Simulation summary

MACE-MPA-0 (machine-learned potential) gives HfTiOS [P6_3mc, No. 186] (remark: doubtful: it relaxed to a cell whose proportions differ from the given one's by over 8%) a stiffness matrix element C44 of 66.70 GPa, a ν_H of 0.321, a longitudinal sound velocity v_l (polycrystalline) of 5.152 km/s, a v_t (polycrystal) of 2.647 km/s and a Debye temperature from elastic constants of 371.1 K.
PET-OMAD-S (machine-learned potential) predicts that LiTaO2 [P6_3/mmc, No. 194] has a stiffness matrix element C44 of 61.47 GPa, a ν_H of 0.194, a longitudinal sound velocity v_l (polycrystalline) of 5.584 km/s, a v_t (polycrystal) of 3.441 km/s and a Debye temperature from elastic constants of 536.0 K.